According to HSE06+D3, HfSn2PtSe8 [Cm] has a lattice constant a of 14.21 Å, a lattice constant b of 3.757 Å, a lattice constant c of 12.76 Å, a density of 6.776 g/cm³, a mean distance to the nearest neighbour of 2.598 Å and a β of the conventional cell of 116.6 °.

At the DFT-r2SCAN level, Y₃Sc₂In₃N₈ [C2/m, monoclinic] shows a lattice constant a of 21.98 Å, a lattice constant b of 3.355 Å and a lattice constant c of 5.692 Å.

At the DFT-r2SCAN level, PtCuAl₃ [P3m1, trigonal] shows a lattice constant a of 4.202 Å, a lattice constant c of 5.033 Å, a density of 7.329 g/cm³, a mean distance to the nearest neighbour of 2.476 Å and a shortest distance between two atoms of 2.445 Å.

At the DFT-PBEsol level, Ba-site Ca in BaPd₂SnSb [P-1, triclinic] (1 in every 6 substituted) shows a lattice constant a of 4.639 Å, a lattice constant b of 4.643 Å, a lattice constant c of 10.80 Å, a mean distance from the doped site to its 18 nearest neighbours of 3.583 Å and a change in volume per atom of -1.273 %.

According to DFT-r2SCAN, LaCuPdSb2 [P4/nmm] has a lattice constant a of 4.642 Å and a lattice constant c of 10.40 Å.

At the DFT-r2SCAN level, Te-site Nb in K₂TeS₃ [P2₁/c, monoclinic] (1 in every 4 substituted) shows a lattice constant a of 6.472 Å, a lattice constant b of 8.786 Å, a lattice constant c of 14.61 Å, a mean distance from the doped site to its 3 nearest neighbours of 2.279 Å and a change in volume per atom of -2.958 %.

According to DFT-r2SCAN, Hf substituting for La (site 1 of 3) in La3BiO3 [C2/m] (1 in 18) has a lattice constant a of 13.88 Å, a lattice constant b of 4.149 Å, a lattice constant c of 12.32 Å, a mean distance from the doped site to its 4 nearest neighbours of 2.067 Å and a change in volume per atom of -1.571 %.

According to DFT-PBEsol, CeIrAlH₂ [P6₃/mmc, hexagonal] has a lattice constant a of 4.362 Å and a lattice constant c of 7.940 Å.

According to DFT-r2SCAN, Ag₂Cu₄O₇F [P1, triclinic] (middle one of the dopant pairs) has a lattice constant a of 6.388 Å, a lattice constant b of 6.393 Å, a lattice constant c of 7.817 Å and a shortest distance between the two F atoms of 3.169 Å.

At the DFT-r2SCAN level, Y₂GeSb [Cmcm, orthorhombic] shows a lattice constant a of 4.357 Å, a lattice constant b of 23.24 Å, a lattice constant c of 4.177 Å, a density of 5.844 g/cm³, a mean distance to the nearest neighbour of 2.966 Å and a shortest distance between two atoms of 2.878 Å.

According to DFT-r2SCAN, Cl substituting for Te (3-fold site) in Fe3Te4 [R-3] (1 in 16) has a lattice constant a of 10.06 Å, a lattice constant c of 11.21 Å, a mean distance from the doped site to its 3 nearest neighbours of 2.392 Å and a change in volume per atom of 0.117 %.

At the DFT-r2SCAN level, Si-site Li (site 1 of 2) in beta-FeSi₂ (1 in every 16 substituted) shows a lattice constant a of 9.833 Å, a lattice constant b of 7.749 Å, a lattice constant c of 7.790 Å, a mean distance from the doped site to its 9 nearest neighbours of 2.469 Å and a change in volume per atom of 1.199 %.

According to DFT-r2SCAN, W-site Cr in ζ-Fe2N-type W₂C (1 in every 16 substituted) has a lattice constant a of 4.703 Å, a lattice constant b of 6.049 Å, a lattice constant c of 5.186 Å, a mean distance from the doped site to its 3 nearest neighbours of 2.029 Å and a change in volume per atom of -1.174 %.

According to r²SCAN+rVV10, Ge₂Sb₄SeTe₇ [Pm, monoclinic] has a lattice constant a of 7.289 Å, a lattice constant b of 4.221 Å and a lattice constant c of 14.14 Å.

According to DFT-r2SCAN, Pd-site Au in ZrPdAs [P6₃/mmc, hexagonal] (1 in every 12 substituted) has a lattice constant a of 4.199 Å, a lattice constant c of 14.14 Å, a mean distance from the doped site to its 3 nearest neighbours of 2.571 Å and a change in volume per atom of 0.336 %.

According to DFT-PBEsol, CoVO₄ [Cmcm, orthorhombic] has a lattice constant a of 5.403 Å, a lattice constant b of 8.136 Å and a lattice constant c of 5.746 Å.

According to DFT-r2SCAN, Y substituting for Mo in A15 Mo3Sn [Pm-3n] (1 in 24) has a lattice constant a of 5.124 Å, a mean distance from the doped site to its 14 nearest neighbours of 3.025 Å and a change in volume per atom of 1.831 %.

According to DFT-r2SCAN, Hf₂TiNbSi₈ [Pm, monoclinic] has a lattice constant a of 7.187 Å, a lattice constant b of 3.614 Å and a lattice constant c of 7.325 Å.

According to DFT-r2SCAN, SiGe [P-6m2, hexagonal] has a lattice constant a of 3.906 Å, a lattice constant c of 6.453 Å, a density of 3.922 g/cm³, a mean distance to the nearest neighbour of 2.381 Å and a shortest distance between two atoms other than H of 2.365 Å.

According to DFT-r2SCAN, Ba₈La [I4/mmm, tetragonal] has a lattice constant a of 12.99 Å and a lattice constant c of 6.529 Å.

At the DFT-r2SCAN level, Rh-site Pd in RhNi₃Al₄ [P4/mmm, tetragonal] (1 in every 4 substituted) shows a lattice constant a of 2.901 Å, a lattice constant c of 11.59 Å, a mean distance from the doped site to its 8 nearest neighbours of 2.594 Å and a change in volume per atom of 0.431 %.

At the DFT-r2SCAN level, P substituting for Ge (next to 2 Ge and 2 Sn) in SnGe4C [I-4m2] (1 in 20) shows a lattice constant a of 3.850 Å, a lattice constant c of 16.61 Å, a mean distance from the doped site to its 4 nearest neighbours of 2.459 Å and a change in volume per atom of -0.485 %.

At the DFT-r2SCAN level, Hf₃PTe₃ [P2₁/m, monoclinic] shows a lattice constant a of 8.019 Å, a lattice constant b of 3.914 Å and a lattice constant c of 11.13 Å.

At the DFT-r2SCAN level, BaRuRhP2 [I-4m2] shows a lattice constant a of 3.978 Å and a lattice constant c of 12.60 Å.